[TM] MgScPd₂ (Cmmm): density of states within about 0.2 eV of the Fermi level = 0.528 states/eV per atom
[HSE06] ZrIrCo₄ (F4̄3m): density of states within about 0.2 eV of the Fermi level = 0.578 states/eV per atom, spin polarisation near the Fermi level = -18.59 %, largest spin moment on one atom = 2.141 μB
[LDA] MnP-type ZrTe, +3% shear strain between [010] and [001]: density of states within about 0.2 eV of the Fermi level = 0.441 states/eV per atom
[LDA] BeHg₃STe₃ (Pmm2): density of states within about 0.2 eV of the Fermi level = 0.025 states/eV per atom
[optB88-vdW] NbIrCo₂ (Amm2), +2% uniaxial strain along [010]: density of states within about 0.2 eV of the Fermi level = 0.847 states/eV per atom
[PBEsol+U+SOC] CaCoZn₃ (Pm3̄m), at 15 GPa: density of states within about 0.2 eV of the Fermi level = 0.398 states/eV per atom
[rMS-RPBEl] PuGa (I4/mmm): density of states within about 0.2 eV of the Fermi level = 2.181 states/eV per atom, spin polarisation near the Fermi level = 78.53 %, largest spin moment on one atom = 5.324 μB
[OFR2] CuSe (C2/m): density of states within about 0.2 eV of the Fermi level = 0.377 states/eV per atom, mean Fermi velocity = 5.338 10⁵ m/s
[PBEsol] Ni2Mo2AgCu3 (P4mm), on the lattice of Ti2Mo2AgCu3: density of states within about 0.2 eV of the Fermi level = 1.060 states/eV per atom
[LDA] BaCo₂Ge (P6₃/mmc): density of states within about 0.2 eV of the Fermi level = 1.416 states/eV per atom, spin polarisation near the Fermi level = -38.74 %, largest spin moment on one atom = 1.056 μB
[r2SCAN] Ga₄AlN₂As₃ (R3m), -1% biaxial strain in the (0001) plane: density of states within about 0.2 eV of the Fermi level = 0.065 states/eV per atom, energy relative to the unstrained cell = 2.306 meV/atom, mean in-plane stress, positive in tension = -2.048 GPa
[WC+SOC] Lu₃Zn₄Si₂ (P6̄2m): density of states within about 0.2 eV of the Fermi level = 0.361 states/eV per atom